First-principles data

According to r²SCAN-D4//ωB97X-D3(BJ), the C$_2$F$_3$⁺ + I + 2e⁻ channel in electron ionization of gaseous C$_2$F$_3$I (parent molecule: trifluoroiodoethylene) (remark: a ground state's spin is unsure) has a 0 K thermochemical threshold energy of 12.48 eV. According to CCSD(T)//ωB97X-D3(BJ), the gas-phase dissociative electron attachment e⁻ + WH3 → WH2⁻ + H (remark: not checked against measurements) has a 0 K thermochemical threshold energy of 2.07 eV. According to r²SCAN-D4//ωB97X-D3(BJ), the InBr$_2$(CO)⁺ + Br + 2e⁻ channel in electron ionization of gaseous InBr$_3$(CO) (remark: not checked against measurements) has a 0 K thermochemical threshold energy of 10.79 eV. At the ωB97M-V//ωB97X-D3(BJ) level, the gas-phase dissociative electron attachment e⁻ + InH(OiPr) → In(OiPr)⁻ + H (remark: not checked against measurements) shows a 0 K thermochemical threshold energy of 0.73 eV. According to r²SCAN-D4//ωB97X-D3(BJ), the reaction C$_2$F$_5$Cl(g) + e⁻ → CF$_2$Cl⁻(g) + CF$_3$(g) (parent molecule: chloropentafluoroethane) (remark: not checked against measurements) has a 0 K thermochemical threshold energy of 1.71 eV. According to ωB97M-V//ωB97X-D3(BJ), the reaction WCl$_2$Br$_2$(g) + e⁻ → WClBr$_2$(g) + Cl⁻(g) (remark: not checked against measurements) has a 0 K thermochemical threshold energy of 0.24 eV. At the CCSD(T)//ωB97X-D3(BJ) level, the gas-phase dissociative ionization e⁻ + BH(OMe)2 → B(OMe)2 + H⁺ + 2 e⁻ (remark: not checked against measurements) shows a 0 K thermochemical threshold energy of 18.17 eV. According to ωB97M-V//ωB97X-D3(BJ), the gas-phase dissociative ionization e⁻ + MoOFCl → MoOCl⁺ + F + 2 e⁻ (remark: not checked against measurements) has a 0 K thermochemical threshold energy of 13.90 eV. According to PBE0-D3(BJ)//ωB97X-D3(BJ), the gas-phase dissociative ionization e⁻ + ZnCl(hfac) → ZnCl⁺ + hfac + 2 e⁻ (hfac: hexafluoroacetylacetonato) (remark: not checked against measurements) has a 0 K thermochemical threshold energy of 13.14 eV. According to PBE0-D3(BJ)//ωB97X-D3(BJ), the reaction SeO$_2$Cl(g) + e⁻ → SeO$_2$⁻(g) + Cl(g) (remark: not checked against measurements) has a 0 K thermochemical threshold energy of -1.13 eV. According to CCSD(T)//ωB97X-D3(BJ), the gas-phase dissociative electron attachment e⁻ + Mg(SiH3)Cl → Mg(SiH3) + Cl⁻ (remark: not checked against measurements) has a 0 K thermochemical threshold energy of 1.35 eV. According to PBE0-D3(BJ)//ωB97X-D3(BJ), the gas-phase dissociative ionization e⁻ + Si(nPr)Cl → SiCl + nPr⁺ (rearranged) + 2 e⁻ (remark: not checked against measurements) has a 0 K thermochemical threshold energy of 10.06 eV.